Simulation summary

Q: What does HSE06 give for Ni2IrSe4 in Imma, #74?
A: The max. abs. magnetic moment per Ni atom (within atomic spheres) is 1.27 μB and the max. abs. magnetic moment per Ir atom (within atomic spheres) is 0.15 μB.

Q: What does HSE06 give for Ba2SmCu3O7 in Pmmm, #47 (remark: 4f moments left out)?
A: The max. abs. magnetic moment per Cu atom (within atomic spheres) is 0.68 μB.

Task: estimate the HSE06 result for Rb3Na2HgF9 in P-3m1, #164.
Answer: max. abs. magnetic moment per Hg atom (within atomic spheres) 0.57 μB and max. abs. magnetic moment per F atom (within atomic spheres) 0.23 μB

Q: What does HSE06 give for Mg30ZnVO32 in P4/mmm, #123?
A: The max. abs. magnetic moment per V atom (within atomic spheres) is 2.22 μB.

Q: What does HSE06 give for Mg14CoFeO16 in P4/mmm?
A: The max. abs. magnetic moment per Fe atom (within atomic spheres) is 3.44 μB and the max. abs. magnetic moment per Co atom (within atomic spheres) is 2.60 μB.

Q: What does HSE06 give for NaSr2RuO6 in P21/c, #14?
A: The max. abs. magnetic moment per Ru atom (within atomic spheres) is 0.50 μB and the max. abs. magnetic moment per O atom (within atomic spheres) is 0.14 μB.

Q: What does HSE06 give for Rb3ZnF7 in P4/mbm?
A: The max. abs. magnetic moment per Zn atom (within atomic spheres) is 0.41 μB and the max. abs. magnetic moment per F atom (within atomic spheres) is 0.26 μB.

Q: What does HSE06 give for KIr(PO4)2 in C2/m, #12?
A: The max. abs. magnetic moment per Ir atom (within atomic spheres) is 0.84 μB.

Q: What does HSE06 give for NaCoPO4 in Pnma, #62?
A: The max. abs. magnetic moment per Co atom (within atomic spheres) is 2.61 μB.

Q: What does HSE06 give for BaVO3 in P1, #1?
A: The max. abs. magnetic moment per V atom (within atomic spheres) is 1.46 μB.

Q: What does HSE06 give for PdRu2O6 in P321, #150?
A: The max. abs. magnetic moment per Ru atom (within atomic spheres) is 1.06 μB.

Q: What does HSE06 give for Rb4NiF6 in R-3c, #167?
A: The max. abs. magnetic moment per Ni atom (within atomic spheres) is 1.76 μB.

Task: estimate the HSE06 result for Ca2Fe(BO3)2 in P-1, #2.
Answer: max. abs. magnetic moment per Fe atom (within atomic spheres) 3.45 μB

Q: What does HSE06 give for Cs2NbV3F12 in R-3m, #166?
A: The max. abs. magnetic moment per V atom (within atomic spheres) is 2.15 μB and the max. abs. magnetic moment per Nb atom (within atomic spheres) is 0.76 μB.

Q: What does HSE06 give for CoBrF2 in C2/m, #12?
A: The max. abs. magnetic moment per Co atom (within atomic spheres) is 2.65 μB.

Task: estimate the HSE06 result for Sb2F13 in P-1, #2.
Answer: max. abs. magnetic moment per F atom (within atomic spheres) 0.13 μB

Task: estimate the HSE06 result for Ba2BiCoO6 in I4/mmm, #139.
Answer: max. abs. magnetic moment per Co atom (within atomic spheres) 2.96 μB and max. abs. magnetic moment per O atom (within atomic spheres) 0.16 μB

Task: estimate the HSE06 result for RbPbFeBr5 in C2/c, #15.
Answer: max. abs. magnetic moment per Fe atom (within atomic spheres) 3.56 μB

Task: estimate the HSE06 result for Zr2N in R-3m, #166.
Answer: max. abs. magnetic moment per Zr atom (within atomic spheres) 0.14 μB

Q: What does HSE06 give for Mg4FeO5 in P-1, #2?
A: The max. abs. magnetic moment per Fe atom (within atomic spheres) is 3.42 μB and the max. abs. magnetic moment per O atom (within atomic spheres) is 0.12 μB.

Task: estimate the HSE06 result for NiCl3 in P312, #149.
Answer: max. abs. magnetic moment per Ni atom (within atomic spheres) 1.67 μB

Task: estimate the HSE06 result for NiSiF6 in R-3.
Answer: max. abs. magnetic moment per Ni atom (within atomic spheres) 1.79 μB

Task: estimate the HSE06 result for geminite (CuHAsO4·H2O).
Answer: max. abs. magnetic moment per Cu atom (within atomic spheres) 0.79 μB

Task: estimate the HSE06 result for CsAg2IrCl8 in P-1, #2.
Answer: max. abs. magnetic moment per Ir atom (within atomic spheres) 0.48 μB, max. abs. magnetic moment per Ag atom (within atomic spheres) 0.25 μB and max. abs. magnetic moment per Cl atom (within atomic spheres) 0.20 μB